[one-shot HSE06 on r2SCAN+rVV10 orbitals and geometries] free-standing ZrO₂ slab (parent phase: polar orthorhombic Pca21, orientation: (111), cation layers: 10), polar axis [001], no adsorbates (remark: this method missed its lab check; the k-mesh can miss a band edge): bulk-based ionization potential (IP) of the positive polar face = 6.50 eV, ionisation potential from the bulk valence band maximum at the negatively polarised face = 9.80 eV
[r2SCAN-D4//ωB97X-D3(BJ)] gas-phase ion-pair formation e⁻ + Ti(tBu)Cl3 → Ti(tBu)Cl2⁺ + Cl⁻ + e⁻ (remark: not checked against measurements): thermodynamic energy threshold E_thr at 0 K = 7.82 eV